First-principles data

1. reaction Ti(N(CH3)2)2Cl2(g) + 15/4 [AlH(CH3)2]2(g) → Al3Ti(s) + 2 Al(N(CH3)2)(CH3)2(g) + 2 Al(CH3)2Cl(g) + 1/2 AlH2(CH3)(g) + 13/2 CH4(g): rev-vdW-DF2 (remark: this method missed its lab check, putting depositions too far uphill) ΔE_el for the reaction -2.51 eV, ΔG_rxn (200 °C, each gas at 1 bar) -5.75 eV, ΔG_rxn (300 °C, each gas at 1 bar) -6.47 eV, ΔG_rxn (400 °C, each gas at 1 bar) -7.17 eV
2. a free-standing (101) film of 7 cation layers cut from rutile (P42/mnm) SnO2, bare: r2SCAN+rVV10 (remark: not checked against measurements) mean d(M–O_2c) at the surface 1.99 angstrom, Bader partial charge averaged over surface oxygen atoms bridging 2 cations -1.20 e, mean d(M–O_3c) at the surface 2.13 angstrom, Bader partial charge averaged over surface oxygen atoms bridging 3 cations -1.26 e
3. Si(100)-(2×1):Cl with Cl–Si–Si–Cl dimers, C atom (in C2H5; bonded to 3 H and C) of reacted AlEt3 (split into C4H10AlCl (with Cl from the slab, with no bond to the surface) and C2H5 (on Si)), coverage 0.85 per nm²: PBEsol ΔSCF on r2SCAN+rVV10 geometries (remark: its lab check passed, but had no case like this; other products may be lower) C 1s BE (vs. E_vac of the adsorbate-free surface, one-point calibration to experiment) 289.44 eV
4. AlN(0001) with 75% of the surface Al atoms bearing NH2 and 25% bearing NH3, reaction N-H* + Mo(MeCp)(CO)2(NO) → N-Mo(CO)2(NO)* + MeCpH (Mo(MeCp)(CO)2(NO) = dicarbonyl(methylcyclopentadienyl)(nitrosyl)molybdenum), 1.00 nm² cell, gas at 10 Pa: transition-state theory on r2SCAN+rVV10 (remark: this method missed its lab check on sticking probabilities; a higher saddle may lie on the way; the polar slab has an unscreened field; with estimated vibrations) log₁₀ of the Arrhenius prefactor for the surface reaction starting from the adsorbed state, in s⁻¹, at 250 °C 12.8, log10(k/s⁻¹) from the adsorbed state at 250 °C -15.0
5. (N, F) co-doped CaTiO3 perovskite (1 N and 1 F on O sites per 8 f.u.), lowest arrangement found, stress-free, space group P1, pseudocubic axes a ≤ b ≤ c, single domain at 0 K and fixed strain: DFT (PBEsol) (remark: the same calculation in r2SCAN+rVV10 missed its lab check; functionals disagree on how polar it is; the cell is polar, so this may be a frozen ferroelectric's response; r2SCAN+rVV10 overestimates undoped CaTiO3's permittivity) isotropic average of the static dielectric tensor 134, static dielectric tensor component ε_aa 122, static dielectric constant along b 176, static ε_r along c 104
6. bare W(110) vs. amorphous Si3N4 (4.3 nm⁻² NH2, 4.3 nm⁻² NH), initial uptake of Hf(NO3)4 after the inhibitor acetic acid (100 Pa; a layer with a one-molecule gap in each cell wherever it stays), precursor at 10 Pa: transition-state theory on r2SCAN+rVV10 (no better than guessing on published processes) (remark: this method missed its lab check on sticking probabilities; first steps on ideal surfaces, not a film's selectivity; one patch of a glass that a learned potential made; the slab has a lower form; this approach missed its lab check on selectivity; uptake on W(110) is rough) log10 of the uptake rate ratio of W(110) to Si3N4 at 250 °C 6.0, log10 of the uptake rate ratio of W(110) to Si3N4 at 350 °C 6.2
7. the reactant complex of the gas-phase reaction CH3C(O)OH + cyclo[OSiH2OSiH2OSiH2] → CH3C(O)OSiH2OSiH2OSiH2OH, singlet; second reactant: a molecular model of a siloxane ring of three Si; surface modeled: silica: r2SCAN-D4//ωB97X-D3(BJ) (remark: not checked against measurements) relative enthalpy ΔH at 298 K (isolated reactants taken as zero) -29.8 kJ mol⁻¹
8. RuF3 adsorbed on Ru/Si-terminated CsCl-type RuSi(110): optB88-vdW//rev-vdW-DF2 (remark: the same calculation in rev-vdW-DF2 missed its lab check) adsorbate binding energy (negative = attractive) -3.96 eV, formation energy relative to Ru(s), HF(g) and H2(g) 0.14 eV
9. β-trisilicon tetranitride, P at the N position, on the 6h site with 3 Si neighbours at a mean 1.74 Å: r2SCAN meta-GGA no. of unpaired e⁻ (charge +2) 0.0, no. of unpaired e⁻ (charge +1) 1, no. of unpaired e⁻ (charge 0) 0.0, no. of unpaired e⁻ (charge -2) 0.0, P site-projected magnetic moment inside the PAW augmentation sphere, defect charge +1 0.36 Bohr magnetons
10. benzotriazole adsorbed on diamond(100)-(2×1), with one H on each dimer atom, coverage 0.99 per nm², intact: HSE06-D3//r2SCAN+rVV10 (remark: not checked against measurements) electronic adsorption energy ΔE_ads, exothermic negative -0.59 eV
11. antipolar orthorhombic (Pbca) Hf0.5Zr0.5O2 doped with 18.8 cat.% Ti, stress-free, one quasi-random Hf13Zr13Ti6O64 cell: r2SCAN+rVV10 volume per cation site 32.22 Å³
12. asymmetric 35.4° grain boundary (1 -4 1)/(-11 -4 5) (Σ27) in fcc Ir: PBEsol + Landauer transport (remark: the same calculation in r2SCAN missed its lab check; a form of nearly equal energy has another resistance) Sharvin-corrected specific resistance 0.610 fΩ m², R̄ (incident from (1 -4 1) grain) 56.0 %, R̄ (incident from (-11 -4 5) grain) 55.2 %, G/A (Landauer) 0.9108 ×10¹⁵ S/m²
13. low-cristobalite SiO2(101) with 4.9 single silanol groups per square nanometre, reaction O-H* + Hf(MeCp)2Me(OMe) → O-Hf(MeCp)2Me* + MeOH (first ligand exchange), 1.63 nm² cell: r2SCAN+rVV10 Hf–O distance for the bond formed in the reaction, in the product 2.01 angstrom
14. interstitial O in amorphous Ga2O3, at a site where it rests at charge 0 as a peroxide ion, with O bonded to Ga at 1.95 Å, Ga at 2.01 Å, and O bonded to Ga at 2.02 Å, Ga at 2.13 Å: HSE06 (relaxed in HSE06) (remark: a learned potential made the glass; not checked against measurements, and a related check on crystals missed; one site in one model) effective Hubbard correlation energy U of the defect -1.05 eV
15. Pca2_1 HfO2 (101) slab in vacuum (8 cation layers), polar axis c, with 1 × (O replaced by N on the positive face and O replaced by F on the negative face) per 36 Å² cell: LDA on r2SCAN+rVV10 geometries (remark: not checked against measurements) surface energy σ (mean of both faces, relative to the crystal and free HF and NH3 and H2O at 0 K) 2.13 J m-2, energy relative to the bulk monoclinic (P21/c) phase and free HF and NH3 and H2O at 0 K 654.2 meV per cation, total energy of the corresponding bulk phase relative to the bulk m-phase (P21/c) 48.6 meV per cation, energy change from the bare film (per pair of charges put on the faces, taking up HF and NH3 and giving off H2O, negative if favorable) -0.334 eV, vacuum level difference between the polar faces (positive minus negative) -0.71 eV
16. the reaction MoBr2* → MoBr* + Br* on Mo(111): harmonic transition-state theory on RPBE//rev-vdW-DF2 (remark: the saddle is mainly another motion than the bond's breaking) log10(k_f/s⁻¹) at 200 °C 8.5, log10(k_f/s⁻¹) at 300 °C 9.2, log10(k_f/s⁻¹) at 400 °C 9.7, log₁₀(k_−1/s⁻¹), reverse step, per site with θ = 1 for each reacting adsorbate, T = 300 °C 8.0
17. 3-layer stack of InSe in AbbA CaaC AbbA stacking, sites lettered from the bottom, anions in capitals: HSE06-D3(BJ) on r2SCAN+rVV10 geometries (remark: not checked against measurements) change in electrostatic potential from the bottom vacuum to the top vacuum 0.0 mV, OOP 2D polarization (positive when pointing up) 0.000 pC/m
18. perovskite SrTiO3 with 2 Ba for Sr in 8 formula units, one quasi-random cell, stress-free, space group Cm, pseudocubic axes a ≤ b ≤ c: DFT (PBEsol) (remark: not checked against measurements) length of lattice vector a 3.909 angstrom, b 3.921 angstrom, c-axis length 3.921 angstrom, formula-unit volume 60.11 Å³, average M–X–M angle between connected octahedra 174.8 degrees, maximum deviation of the cell angles from 90° 0.1 degrees
19. OH on Se's site in free-standing monolayer PdSe2 (pentagonal): rev-vdW-DF2 (remark: such values missed their lab check) (0/+) level relative to the valence band maximum -0.10 eV, (0/+) level's depth below the conduction band minimum 1.49 eV, (+1/0) charge transition level relative to the vacuum level -5.70 eV, (-/0) level relative to the valence band maximum 0.86 eV, (-/0) level's depth below the conduction band minimum 0.53 eV, (0/-1) charge transition level relative to the vacuum level -4.74 eV
20. SnF2Cl + F⁺ + 2e⁻ channel in the electron ionization of gas-phase SnF3Cl: ωB97M-V//ωB97X-D3(BJ) (remark: not checked against measurements) minimum energy thermochemically required for the reaction at 0 K 21.99 eV
21. TiO2 (anatase, 8 f.u.) with Ti partially replaced by 1 B and 1 Ta, lowest arrangement found, stress-free, space group P1, the ideal anatase cell's axes a ≤ b: PBEsol on r2SCAN+rVV10 geometries (remark: not checked against measurements) average Born effective charge of Ta along the a axis 6.69 e, average Born effective charge of Ta along the b axis 8.26 e, mean cc component of the Born effective charge tensor of Ta 6.81 e, average Born effective charge of O along the a axis -2.79 e, average Born effective charge of O along the b axis -2.98 e, mean cc component of the Born effective charge tensor of O -2.62 e
22. [Co(H2O)6]²⁺ + C5H8NO2⁻ = [Co(C5H8NO2)(H2O)4]⁺ + 2 H2O (aqueous), ligand, in any protonation state: L-prolinate: ωB97M-V/C-PCM//B3LYP-D4 with no outer waters (remark: the same calculation in ωB97M-V/SMD missed its lab check) log10 of the association constant at 25 °C 17.0
23. Rh(111)/double-layer graphene coincidence interface containing O, one solute atom per 0.81 nm², matched at 13:16 surface cells, rotated by 13.9°, graphene strained by -1.6% and -1.6%: r2SCAN+rVV10 (remark: not checked against measurements; an idealized interface, with no sites tried inside the graphene; the host has moments that may be an artifact) free-surface segregation energy from an interstitial site in bulk Rh (negative if bound) (solute on the graphene fracture surface) -0.03 eV
24. monoclinic ZrO2 (P21/c), 6.25% Si on cation sites, with adjacent dopant planes stacked along the polar phase's c axis, stress-free, Zr30Si2O64 cell: HSE06 on r2SCAN+rVV10 geometries (remark: not checked against measurements; the monoclinic phase is strongly distorted) calculated electronic band gap (counting any defect levels) 5.42 eV
25. a-Al2O3/a-In3GaZn2O8 interface with a nearby oxygen vacancy, 6.6 Å into the amorphous In3GaZn2O8 from interface 2, total charge +2, reaction: H in the O vacancy + H on a nearby anion → the vacancy + H2: HISS + transition-state theory with a kT/h prefactor (remark: one path at one site in one model; not checked against measurements) log10(k_forward [s⁻¹]), ZPE included, at 125 °C -4.5, log10(k_forward [s⁻¹]), ZPE included, at 400 °C 2.8
26. LuAu2In (Fm-3m), r2SCAN structure: r2SCAN meta-GGA Sharvin conductance per unit area through the (001) plane 0.670 ×10¹⁵ S/m², Sharvin conductance per unit area through the (110) plane 0.677 ×10¹⁵ S/m², Sharvin conductance per unit area through the (111) plane 0.716 ×10¹⁵ S/m²
27. gaseous SiF2(NMe2), name: (dimethylamido)difluorosilicon: binary-encounter-Bethe (BEB) theory on Hartree-Fock orbitals with an ωB97M-V threshold (remark: not checked against measurements) peak total electron-impact ionisation cross-section 11.4 Å², incident electron energy at maximum ionization cross section 88 eV
28. aqueous [Co(SO4)2(H2O)4]²⁻, octahedral, quartet, ligand bound by 2 sulfuryl O; ligand, in any protonation state: sulfate: B3LYP-D4/C-PCM with no outer waters shortest bond length from Co to the ligand's sulfuryl O 2.079 Å, longest bond length from Co to the ligand's sulfuryl O 2.100 Å, shortest Co–OH2 bond length 2.139 angstrom, longest Co–OH2 bond length 2.168 angstrom
29. reaction CF3C(O)2CHC(CF3)O* → hfac* + O* on Rh(111), hfac: hexafluoroacetylacetonate: RPBE//rev-vdW-DF2 energy barrier for the surface reaction from the adsorbed initial state 0.39 eV
30. LiGe (I41/a), r2SCAN structure: LAK (remark: its Fermi surface is small, so slight doping could change this greatly) Sharvin conductance per unit area through the (001) plane 0.0193 ×10¹⁵ S/m², Sharvin conductance per unit area through the (100) plane 0.0232 ×10¹⁵ S/m², Sharvin conductance per unit area through the (110) plane 0.0232 ×10¹⁵ S/m², Sharvin conductance per unit area through the (101) plane 0.0217 ×10¹⁵ S/m², Sharvin conductance per unit area through the (111) plane 0.0223 ×10¹⁵ S/m²
31. the gas-phase dissociative ionization e⁻ + InF2 → InF + F⁺ + 2 e⁻: ωB97M-V//ωB97X-D3(BJ) (remark: not checked against measurements) minimum energy thermochemically required for the reaction at 0 K 19.98 eV
32. gas-phase reaction RuF5 + N2H4 → Ru(NH2NH)F4 + HF: ωB97M-V//ωB97X-D3(BJ) Eckart tunneling factor at the highest transition state (100 °C, quartet path) 1, Eckart tunneling factor at the highest transition state (200 °C, quartet path) 1, Eckart tunneling factor at the highest transition state (300 °C, quartet path) 1, Eckart tunneling factor at the highest transition state (400 °C, quartet path) 1